DFT results

| crystal | space group | method | average volume per atom [Å3/atom] |
|---|---|---|---|
| Sr3Ga2P4 | Pnnm | r²SCAN+rVV10 | 24.7 |
| Rh₂CuBi | Fm3̄m | r2SCAN meta-GGA | 15.7 |
| Mn₄Ni₅Zn | P4/mmm | r2SCAN meta-GGA | 12.3 |
| FrAs₂Se₄ | P1̄ | r²SCAN+rVV10 | 29.8 |
| NaAuThSe₃ | Cmcm | r²SCAN+rVV10 | 25.7 |
| RuI₂Br | Amm2 | r²SCAN+rVV10 | 30.9 |
| Sr₂Pd₁₂P₇ | P3̄ | r2SCAN meta-GGA | 16.1 |
| TiSn₆F₁₆ | C2/c | r²SCAN+rVV10 | 16.0 |
| La₃NiRh₂In₂Sn | Amm2 | r2SCAN meta-GGA | 22.7 |
| Fe₄Si | I4/m | r2SCAN meta-GGA | 11.6 |
| Sc₃Mg₂Ni₃ | P6₃/mcm | r2SCAN meta-GGA | 17.2 |
| Cd₃PI₂Cl | Pm | r²SCAN+rVV10 | 33.3 |
| Co3Rh2 | I4/mmm | r2SCAN meta-GGA | 12.3 |
| Ti₄CoIr | P4/mmm | r2SCAN meta-GGA | 14.9 |
| Sr2Pt3CuSn4 | P-4m2 | r2SCAN meta-GGA | 23.0 |
| Zn₃Al₂ | Fddd | r2SCAN meta-GGA | 15.5 |